First-principles data

According to r²SCAN+rVV10, ordered Mg₀.₅Hg₀.₂₅Cd₀.₂₅Se (I4̄2m, No. 121) has a calculated density of 5.16 g/cm^3, an energy relative to competing phases of 23 meV per atom and an E_coh of 3.01 eV atom⁻¹.